| compound | symmetry | method | net spin moment [μB/atom] |
|---|---|---|---|
| Ni5Pd2Zn | I4/mmm | DFT-PBEsol | 0.34 |